{"formula": "ZrNbI4", "sg": "Cm", "xc": "PBE+D3", "net spin moment [μ_B/atom]": 0.00}
{"formula": "NbAs", "sg": "P42mc", "xc": "DFT (PBEsol)", "net spin moment [μ_B/atom]": 0.00}
{"formula": "rhombohedral Al₂CaLi", "sg": "R3̄m", "xc": "DFT (r2SCAN)", "net spin moment [μ_B/atom]": 0.00}
{"formula": "cubic Tl₄I₃Br", "sg": "Pm3̄m", "xc": "HSE06+D3", "net spin moment [μ_B/atom]": 0.00}
{"formula": "monoclinic Y₅S₇", "sg": "C2/m", "xc": "DFT (r2SCAN)", "net spin moment [μ_B/atom]": 0.00}
{"formula": "cubic SnPtCa", "sg": "F4̄3m", "xc": "DFT (PBE)", "net spin moment [μ_B/atom]": 0.00}
{"formula": "rhombohedral ScBiN₂", "sg": "R3̄m", "xc": "r2SCAN+rVV10", "net spin moment [μ_B/atom]": 0.00}
{"formula": "CaMg2Ag", "sg": "Cmcm", "xc": "DFT (PBEsol)", "net spin moment [μ_B/atom]": 0.00}
{"formula": "tetragonal In₂SrLi", "sg": "P4/mmm", "xc": "r2SCAN+rVV10", "net spin moment [μ_B/atom]": 0.00}
{"formula": "cubic PdSiAs", "sg": "P2₁3", "xc": "r2SCAN+rVV10", "net spin moment [μ_B/atom]": 0.00}
{"formula": "CdGe2S4", "sg": "I-4", "xc": "r2SCAN+rVV10", "net spin moment [μ_B/atom]": 0.00}
{"formula": "orthorhombic antimony trifluoride", "sg": "Pnma", "xc": "HSE06+D3", "net spin moment [μ_B/atom]": 0.00}
{"formula": "orthorhombic TiK₂S₃", "sg": "Cmcm", "xc": "DFT (r2SCAN)", "net spin moment [μ_B/atom]": 0.00}
{"formula": "Li3BiSeBr4", "sg": "R3m", "xc": "r2SCAN+D4", "net spin moment [μ_B/atom]": 0.00}
{"formula": "Rb2TlLuF6", "sg": "Fm-3m", "xc": "DFT (r2SCAN)", "net spin moment [μ_B/atom]": 0.00}
{"formula": "tetragonal Au₈Y", "sg": "I4/mmm", "xc": "DFT (r2SCAN)", "net spin moment [μ_B/atom]": 0.00}
{"formula": "hexagonal potassium bismuth sulfide", "sg": "P6₃/mmc", "xc": "r2SCAN+rVV10", "net spin moment [μ_B/atom]": 0.00}
{"formula": "tetragonal Ir₂SrGe₂", "sg": "I4/mmm", "xc": "DFT (r2SCAN)", "net spin moment [μ_B/atom]": 0.00}
{"formula": "rhombohedral Ba₃NaS₃Br", "sg": "R3m", "xc": "DFT (r2SCAN)", "net spin moment [μ_B/atom]": 0.00}
{"formula": "cubic titanium monoxide", "sg": "Pm3̄m", "xc": "r2SCAN+rVV10", "net spin moment [μ_B/atom]": 0.20}
{"formula": "trigonal Re₂B", "sg": "P3̄m1", "xc": "r2SCANh", "net spin moment [μ_B/atom]": 0.00}
{"formula": "tetragonal ThCaSe₂", "sg": "I4₁/amd", "xc": "DFT (r2SCAN)", "net spin moment [μ_B/atom]": 0.00}
{"formula": "AcAu3", "sg": "Fm-3m", "xc": "DFT (r2SCAN)", "net spin moment [μ_B/atom]": 0.00}
{"formula": "orthorhombic SnNi₂Sc₂", "sg": "Immm", "xc": "DFT (r2SCAN)", "net spin moment [μ_B/atom]": 0.00}
{"formula": "rhombohedral TlAsTe₂", "sg": "R3̄m", "xc": "DFT (r2SCAN)", "net spin moment [μ_B/atom]": 0.00}
{"formula": "tetragonal NiTa₄H₅", "sg": "I4̄m2", "xc": "DFT (r2SCAN)", "net spin moment [μ_B/atom]": 0.00}
{"formula": "LaCdSb2", "sg": "P4/nmm", "xc": "DFT (r2SCAN)", "net spin moment [μ_B/atom]": 0.00}
{"formula": "K2BrClF2", "sg": "Cmcm", "xc": "r2SCAN+rVV10", "net spin moment [μ_B/atom]": 0.00}
{"formula": "tetragonal PdKH₂", "sg": "P4/mmm", "xc": "r2SCAN+rVV10", "net spin moment [μ_B/atom]": 0.00}
{"formula": "trigonal bismuth sulfoiodide", "sg": "P3m1", "xc": "r2SCAN+D4", "net spin moment [μ_B/atom]": 0.00}
{"formula": "orthorhombic CuWTi₅Ge", "sg": "Pmm2", "xc": "DFT (PBEsol)", "net spin moment [μ_B/atom]": 0.00}
{"formula": "blue gold (In₂Au)", "xc": "DFT (PBEsol)", "net spin moment [μ_B/atom]": 0.00}